With r2SCAN, we obtain for a (001) slab of Pb1 Sr2 (Pnma) (15.1-Å-thick slab) an average nearest-neighbor distance ⟨d_NN⟩ of 3.369 Å, a distance between the top and bottom atomic planes of the slab of 13.37 Å and a minimum atomic pair distance r_min of 3.327 Å.